With PET-OMat-S (machine-learned potential), we obtain for AuAg₄In(100) (space group C2/m) (17.3 Å film) a surface energy of 0.81 J/m^2. Calculations on AgPbSeF(100) (space group P4/nmm) (12.3 Å film) with PBEsol yield an ionization potential of 4.74 eV. Calculations on Y₂Sc₃SiTe₅ (space group C2/m) with MACE-MPA-0 (machine-learned potential) yield a bulk modulus K of 48 GPa. With HSE06, we obtain for the (11-20) surface of YInSe2 (space group R3m) (8.1 Å film) an ionization potential of 4.86 eV. With r²SCAN+rVV10, we obtain for a Fe substitutional on Pt (Fe_Pt) in PtAuCuIn (space group I-4m2) (1 in 8) (remark: doubtful: it includes the strain energy of another functional's geometry) a ΔE_sub of 1.49 eV. Calculations on CaMgGa₃(100) (space group I-4m2) (8.5 Å film) with HSE06 yield a work function of 3.71 eV. Calculations on Ba₂SiTe₄ (space group Ama2) with HSE06 (remark: doubtful: it includes the strain energy of another functional's geometry) yield a formation energy per atom of -1.24 eV per atom. With r²SCAN, we obtain for ordered Hf₀.₇₅Zr₀.₂₅O₂ (space group I-42m) a formation energy per atom of -3.75 eV per atom. With r²SCAN+rVV10, we obtain for Ga₃BNAs₃(010) (space group Cm) (5.5 Å film) a CBM depth below vacuum of 4.80 eV. Calculations on a neutral vacant Mg site (Va_Mg) in Mg₃Rh₃Ge (space group R-3m) (28-atom cell, from the pure elements) with r²SCAN yield a defect formation energy of 2.47 eV. Calculations on CoCrP₂(010) (space group P2₁/m) (10.7 Å film) with MS-B86bl yield a D(E) averaged from about 0.2 eV below to about 0.2 eV above EF of 0.523 states/eV per atom, an electron spin polarization in an energy window around EF of -13.10 % and a largest atomic spin magnetic moment of 1.934 μB. With LDA, we obtain for a neutral Zn vacancy in Sn2ZnO3 (space group Pmn21) (24-atom cell, from the pure elements) (remark: doubtful: it includes the strain energy of another functional's geometry) a defect formation energy of 2.47 eV.